## InNi6Ta [P4/mmm]
r²SCAN results
remark: without LO-TO splitting
highest-frequency Γ mode without LO–TO splitting: 262 cm^-1